We ran ωB97X-D3(BJ) on the RhCl(PF3)2 + SiH2Cl2 → RhH(PF3)2 + SiHCl3 TS (ligand exchange, gas phase) (step 1 of 2 on the singlet surface) and found that its Si-Cl bond distance (bond that forms during the reaction) is 3.01 Å and its Si-Cl MBO (bond formed on reaction) is 0.13.
When NMe3 adsorbed on bare Si(100), with buckled dimers (p(2×2)) (coverage 0.85 per nm², intact) is calculated with ωB97M-V//r2SCAN+rVV10 (remark: the same calculation in r2SCAN+rVV10 missed its lab check), the E_ads (negative for stable adsorption) is -2.03 eV.
We ran PBE0-D3(BJ) on the gas-phase reaction Al(acac)Cl2 → Al(CH3)Cl2 + CH3C(O)CHCO (acac: acetylacetonate) (remark: a bond opens before this saddle, over an unknown barrier) and found that its size of the transition state's single imaginary frequency is 300 cm-1, its C–C separation in the transition state of the bond undergoing scission is 2.183 Å, its r(Al···O) of the scissile bond in the transition structure is 1.804 Å and its aluminum-carbon distance in the activated complex (bond being formed) is 2.04 Å.
We ran transition-state theory on r2SCAN+rVV10 (no better than guessing on published processes) on the initial uptake of bis(2,4-dimethylpentadienyl)ruthenium after the inhibitor (dimethylamino)trimethylsilane (100 Pa; a full layer wherever it stays) on bare Ru(0001) versus amorphous SiO2 with 4.1 OH per nm² (precursor at 10 Pa) (remark: this method missed its lab check on sticking probabilities; first steps on ideal surfaces, not a film's selectivity; one patch of a glass that a learned potential made; the slab has a lower form; this approach missed its lab check on selectivity; uptake on Ru(0001) may be too high; uptake on SiO2 is rough) and found that its log10 of the uptake selectivity for Ru(0001) over SiO2 (ratio of rates) at 150 °C is 27.9 and its log10 of the uptake selectivity for Ru(0001) over SiO2 (ratio of rates) at 250 °C is 22.3.
We ran PBEsol (partly with r2SCAN force constants) + T-matrix and Boltzmann transport on hydrogen replacing nitrogen in β-Si3N4 (N 2c site on the threefold axis, +2 charge state, free-carrier scattering neglected, defect concentration 1 × 10²⁰ cm⁻³, directionally averaged) (remark: the same calculation in r2SCAN missed its lab check on dopants that give free carriers; the defect's scattering is probably a little low; this method makes the pure crystal's conductivity far too high; rough, as a distortion around the defect is nearly unstable) and found that its κ_L (300 K, defect IFC perturbation only) is 78.2 W/m-K.
We ran CCSD(T)//PBE0-D3(BJ) on the gas-phase reaction SeBr2 → SeBr + Br and found that its bond dissociation enthalpy (BDE) at 298 K is 190.0 kJ/mol.
When O vacancy decorated with 2 H atoms near the amorphous Al2O3/amorphous InGa3Zn2O8 interface (0.3 angstroms inside the InGa3Zn2O8 (amorphous) from interface 1) is calculated with HSE06 (remark: one site in one model; one charge is only metastable; this method missed its lab check), the Fermi level above the amorphous InGa3Zn2O8 VBM at which charge states +2 and +1 have equal formation energy is 5.35 eV.
When gaseous SeH (name: selenium monohydride) is calculated with ωB97M-V without VV10//ωB97X-D3(BJ) (remark: not checked against measurements), the isotropic static electronic polarizability is 4.32 Å^3.
We ran PBEsol on the [0-11] step (for a miscut toward (100)) on the (211) surface of Mo (#229) (no reconstruction, monolayer-high) (remark: not checked against measurements; not resolved from the numerical error) and found that its step-step repulsion strength A (energy per length A/w² at step spacing w) is -293 meV Å.
When the reaction [C2H2N3]* + Ru(tmm)(CO)3 → [C2H2N3]Ru(tmm)(CO)2* + CO (Ru(tmm)(CO)3 = tricarbonyl(trimethylenemethane)ruthenium) at a full inhibitor layer of 1,2,4-triazole (bound by triazole + OH* → C2H2N3* + H2O; 3.4 per nm²), less one molecule per cell, on amorphous SiO2 with 4.1 OH per nm² (1.45 nm² cell, gas at 10 Pa) is calculated with transition-state theory on HSE06-D3(BJ)//r2SCAN+rVV10 (remark: not checked against measurements; from a constrained structure, not a true saddle; one patch of a glass that a learned potential made; the slab has a lower form; with estimated vibrations), the Arrhenius activation energy of the surface reaction starting from the adsorbed state at 250 °C is 2.02 eV, the log10 of the rate constant from the adsorbed state in s⁻¹ at 250 °C is -6.7, the log10 of the reverse rate constant in s⁻¹ at 250 °C is 3.1 and the base-10 logarithm of the reactive sticking coefficient, 250 °C is -18.7.
We ran r2SCAN+rVV10 on polar orthorhombic (Pca21) Hf0.5Zr0.5O2 with Sr on 6.25% of the cation sites and compensating vacancies on 3.12% of the O sites ((111) film at -2% biaxial strain, one quasi-random Hf15Zr15Sr2O62 cell) (remark: not checked against measurements) and found that its a-axis lattice constant is 5.234 Å, its cell length b is 5.021 Å and its cell parameter c is 5.091 Å.
When the scission by aqueous OH⁻ of the Ti–N bond in a Ti(OH)3-NHTi(OH)3 cluster modeling the oxidized surface of titanium nitride (3 additional explicit water molecules, 1 M etchant, hydrolysis) is calculated with r2SCAN-D4/SMD//B3LYP-D4 (remark: this method missed its lab check; includes the metal's uptake of water; the metal may hold too few waters; forms with a further bridge, which can be much lower, were left out), the Gibbs energy change ΔG for forming the prereaction complex from the separated reactants at 25 °C is -64.1 kJ/mol, the Gibbs energy of the transition state relative to the separated reactants (Ti-N breaks and H transfer, 25 °C) is -58.4 kJ/mol and the relative free energy of the product complex (PC) at 25 °C, with the sum of the isolated reactants set to zero is -112.7 kJ/mol.